Ti<sub>2</sub>VC<sub>3</sub> (#71) | DFT (r2SCAN) | density 5.20 g/cm^3 | signed distance to the hull of all other phases (positive above) 24 meV per atom | DOS at E<sub>F</sub> 0.34 per eV per atom